{"formula": "isolated Au adatom on Cu(100) under 1.5% biaxial compressive strain", "xc": "r²SCAN+rVV10", "remark": "not checked against measurements", "lowest hopping diffusion barrier [eV]": 0.568, "adatom–substrate atom exchange barrier [eV]": 1.072}
{"formula": "adsorbed Bi monomer on Ru(0001) with a complete H adlayer occupying the threefold fcc sites", "xc": "RPBE", "remark": "the same calculation in r2SCAN+rVV10 missed its lab check on barriers", "lowest hopping diffusion barrier [eV]": 0.987}
{"formula": "isolated Au adatom on Ag(111) under 3% biaxial compressive strain", "xc": "RPBE", "remark": "not checked against measurements", "lowest hopping diffusion barrier [eV]": 0.058}
{"formula": "V adatom on Au(100)", "xc": "RPBE", "remark": "the same calculation in r2SCAN+rVV10 missed its lab check on barriers", "lowest hopping diffusion barrier [eV]": 0.865, "adatom–substrate atom exchange barrier [eV]": 0.090}
{"formula": "a single Al adatom on W(100)", "xc": "r²SCAN+rVV10", "remark": "this method missed its lab check on barriers; the slab's magnetism may be an artefact", "lowest hopping diffusion barrier [eV]": 1.421, "hopping diffusion barrier along the second easiest direction [eV]": 1.751, "adatom–substrate atom exchange barrier [eV]": 2.075}
{"formula": "a single H adatom on bare anatase TiO2(101)", "xc": "r²SCAN+rVV10", "remark": "this method missed its lab check on barriers", "lowest hopping diffusion barrier [eV]": 0.774, "hopping diffusion barrier along the second easiest direction [eV]": 1.335}
{"formula": "a single Nb adatom on Ir(100)", "xc": "RPBE", "remark": "the same calculation in r2SCAN+rVV10 missed its lab check on barriers", "lowest hopping diffusion barrier [eV]": 1.186, "adatom–substrate atom exchange barrier [eV]": 1.135}
{"formula": "one Ni adatom on Cl/Si(100)-(2×1) with Cl–Si–Si–Cl dimers", "xc": "HSE06//r²SCAN+rVV10", "remark": "the same calculation in r2SCAN+rVV10 missed its lab check on barriers; the adatom is metastable, as it's lower once it enters or rearranges the surface; it may sink or react before it hops; it lies within the top layers, so is no ordinary adatom; the saddle lies beneath the surface", "lowest hopping diffusion barrier [eV]": 0.701}
{"formula": "a single Ag adatom on bare MgO(100)", "xc": "rev-vdW-DF2", "remark": "the same calculation in r2SCAN+rVV10 missed its lab check on barriers", "lowest hopping diffusion barrier [eV]": 0.122}
{"formula": "isolated Rh atom adsorbed on the basal plane of single-layer 1T-SnS2", "xc": "rev-vdW-DF2", "remark": "the same calculation in r2SCAN+rVV10 missed its lab check on barriers", "lowest hopping diffusion barrier [eV]": 1.615}
{"formula": "one Al adatom on a diamond(111) surface whose top C atoms each carry one H", "xc": "HSE06//r²SCAN+rVV10", "remark": "the same calculation in r2SCAN+rVV10 missed its lab check on barriers; a lower point lies beside this saddle", "lowest hopping diffusion barrier [eV]": 0.000}
{"formula": "single adatom of Cu on Ta(110) with one quarter of its top-layer sites taken by Bi", "xc": "r²SCAN+rVV10", "remark": "not checked against measurements; the search for paths was incomplete; a lower route may have been missed; the adatom is metastable, as it's lower once it enters or rearranges the surface; a saddle lies slightly off the traced path; probably depends on the cell's size; the added element's arrangement is assumed", "lowest hopping diffusion barrier [eV]": 0.792}
{"formula": "isolated S atom adsorbed on the basal plane of single-layer 1T-PtS2", "xc": "HSE06//r²SCAN+rVV10", "remark": "the same calculation in r2SCAN+rVV10 missed its lab check on barriers", "lowest hopping diffusion barrier [eV]": 1.413}
{"formula": "isolated niobium adatom supported on monolayer hexagonal BN", "xc": "r²SCAN+rVV10 in VASP", "remark": "this method missed its lab check on barriers; the search for paths was incomplete", "lowest hopping diffusion barrier [eV]": 0.938}
{"formula": "Co_1 on monolayer MoSe2", "xc": "r²SCAN+rVV10", "remark": "this method missed its lab check on barriers; assumes that the spin changes freely along the path", "lowest hopping diffusion barrier [eV]": 0.681}
{"formula": "a single Co adatom on bare wurtzite ZnO(10-10)", "xc": "DFT (PBEsol)", "remark": "the same calculation in r2SCAN+rVV10 missed its lab check on barriers; functionals disagree on its spin", "lowest hopping diffusion barrier [eV]": 0.767, "hopping diffusion barrier along the second easiest direction [eV]": 1.770}
{"formula": "Rh adatom on Mg(0001)", "xc": "r²SCAN+rVV10", "remark": "this method missed its lab check on barriers", "lowest hopping diffusion barrier [eV]": 0.198}
{"formula": "B adatom on Nb(110)", "xc": "r²SCAN+rVV10", "remark": "this method missed its lab check on barriers; the adatom is metastable, as it's lower once it enters or rearranges the surface; it may sink or react before it hops", "lowest hopping diffusion barrier [eV]": 1.176}
{"formula": "Ir adatom on Mo(100)", "xc": "RPBE", "remark": "the same calculation in r2SCAN+rVV10 missed its lab check on barriers; the search for paths was incomplete; a lower site may have been missed; a saddle lies slightly off the traced path; the program warned about an electronic state", "lowest hopping diffusion barrier [eV]": 1.039, "adatom–substrate atom exchange barrier [eV]": 1.029}
{"formula": "Pt_1 on bare monoclinic ZrO2(-111)", "xc": "rev-vdW-DF2", "remark": "the same calculation in r2SCAN+rVV10 missed its lab check on barriers; the adatom is metastable, as it's lower once it enters or rearranges the surface; it may sink or react before it hops", "lowest hopping diffusion barrier [eV]": 0.889}
{"formula": "a single Co adatom on Co(0001) with Cr in a quarter of its top layer", "xc": "RPBE", "remark": "not checked against measurements; a lower route may have been missed; the added element's arrangement is assumed", "lowest hopping diffusion barrier [eV]": 0.530}
{"formula": "a single Y adatom on monolayer WS2", "xc": "r²SCAN+rVV10", "remark": "this method missed its lab check on barriers", "lowest hopping diffusion barrier [eV]": 0.518}
{"formula": "a single P adatom on bare InAs(110)", "xc": "r²SCAN+rVV10", "remark": "this method missed its lab check on barriers; a lower route may have been missed; the adatom is metastable, as it's lower once it enters or rearranges the surface; it may sink or react before it hops; probably depends on the cell's size", "lowest hopping diffusion barrier [eV]": 1.076}
{"formula": "one Mo atom coadsorbed with 0.25 monolayer of Cl on Pt(111)", "xc": "DFT (PBEsol)", "remark": "not checked against measurements; a lower route may have been missed; it has partly or wholly broken a bond of the surface; the clean slab's structure differs between functionals; the added element's arrangement is assumed", "lowest hopping diffusion barrier [eV]": 0.484}
{"formula": "single adatom of Co on Al(111) with one quarter of its top-layer sites taken by Mg", "xc": "RPBE", "remark": "not checked against measurements; the adatom is metastable, as it's lower once it enters or rearranges the surface; functionals disagree on its spin; the added element's arrangement is assumed", "lowest hopping diffusion barrier [eV]": 0.917, "adatom–substrate atom exchange barrier [eV]": 0.013}
{"formula": "a single H adatom on bare RuAl(110)", "xc": "r²SCAN+rVV10", "remark": "this method missed its lab check on barriers; the program warned about an electronic state; the slab's magnetism may be an artefact", "lowest hopping diffusion barrier [eV]": 0.400, "hopping diffusion barrier along the second easiest direction [eV]": 0.692}
{"formula": "one W adatom on strained Ti(0001) (ε_xx = ε_yy = +3%)", "xc": "RPBE", "remark": "not checked against measurements; functionals disagree on its spin", "lowest hopping diffusion barrier [eV]": 0.142}
{"formula": "isolated Mn atom adsorbed on the basal plane of single-layer 1T-ZrS2", "xc": "r²SCAN+rVV10", "remark": "this method missed its lab check on barriers; may depend on the cell and k-mesh", "lowest hopping diffusion barrier [eV]": 0.667}
{"formula": "a single Nb adatom on bare TiC(100)", "xc": "r²SCAN+rVV10", "remark": "this method missed its lab check on barriers", "lowest hopping diffusion barrier [eV]": 0.824}
{"formula": "S adatom on Ni(100)", "xc": "RPBE", "remark": "the same calculation in r2SCAN+rVV10 missed its lab check on barriers", "lowest hopping diffusion barrier [eV]": 1.062}
{"formula": "a single Ni adatom on bare α-Al2O3(0001)", "xc": "HSE06//r²SCAN+rVV10", "remark": "the same calculation in r2SCAN+rVV10 missed its lab check on barriers; functionals disagree on its spin", "lowest hopping diffusion barrier [eV]": 0.332}
{"formula": "W_1 on clean TaC(100)", "xc": "rev-vdW-DF2", "remark": "the same calculation in r2SCAN+rVV10 missed its lab check on barriers", "lowest hopping diffusion barrier [eV]": 0.300}